First-principles data

DFT-r2SCAN gives the GdFe2B2 (1 0 1) surface (space group I4/mmm, No. 139) (6.7 Å thin film) a surface formation energy of 2.01 J/m2.
r²SCAN+D3(BJ)-ATM gives Cd substituting for Ga in Ag2GaBO4 (space group I-4) (1 in 5) a total magnetic moment per cell of 1 Bohr magnetons and a largest local magnetic moment (spin contribution) of 0.090 Bohr magnetons.
DFT-HSE06 gives a neutral Ga vacancy (site 3 of 3) in Ga3BN3P (space group P3m1) (32-atom cell) (remark: doubtful: the moment doesn't fit the electron count, so bands are partly filled on this k-mesh) a calculated maximum gap around the Fermi energy of 0.710 eV, a calculated energy separation between the highest filled and lowest empty states of 0.000 eV, a total magnetic moment per cell of 1.444 Bohr magnetons and a largest local magnetic moment (spin contribution) of 0.536 Bohr magnetons.
DFT-r2SCAN gives Pt substituting for Pd in VPd2Ag (space group P4/mmm) (1 in 16) an electronic density of states near the Fermi level (within about 0.4 eV) of 0.825 states/eV per atom.
DFT-PBEsol predicts that the MoCo2 (10-10) surface (space group P63/mmc, No. 194) (8.0 Å thin film) (remark: doubtful) has a magnetic moment of 0.13 μ_B/atom.
mBEEF predicts that the InSnSb (11-20) surface (space group R3m, No. 160) (6.3 Å thin film) has a calculated band gap of 0.00 eV.
DFT-r2SCAN gives hafnium incorporated on the titanium sublattice (12-fold site) in Ti4Ga2AlGe5 (space group C2, No. 5) (1 out of 16) an electronic density of states near the Fermi level (within about 0.4 eV) of 0.417 states/eV per atom.
DFT-r2SCAN gives the Ca2ScCu9 (1 0 0) surface (space group C2/m, No. 12) (12.2 Å thin film) an electronic density of states near the Fermi level (within about 0.2 eV) of 0.467 states/eV per atom.
rev-vdW-DF2 predicts that neutral antisite platinum on the gold sublattice in Ca2PtAuN (space group P4/mmm, No. 123) (30-atom simulation cell, with respect to the elemental phases) (remark: doubtful: it includes the strain energy of another functional's geometry) has an energy of formation of 0.09 eV.
DFT-HSE06 predicts that a neutral nitrogen vacancy in MgBe2N2 (space group P-3m1, No. 164) (45-atom simulation cell, with respect to the elemental phases) (remark: doubtful: it includes the strain energy of another functional's geometry) has an energy of formation of 6.38 eV.
DFT-HSE06 predicts that a neutral boron interstitial in PtPd8 (space group I4/mmm, No. 139) (palladium-rich, 27 atoms/cell) (remark: doubtful: it includes the strain energy of another functional's geometry) has an energy of formation of -1.74 eV.
PBEsol+DMFT predicts that Ta substituting for Pt in FePt2Ni (space group P4/mmm) (1 in 16) has a largest persistent d-electron local moment in the paramagnet of 2.715 Bohr magnetons and a maximum short-time (τ = 0) d-shell moment of 2.900 Bohr magnetons.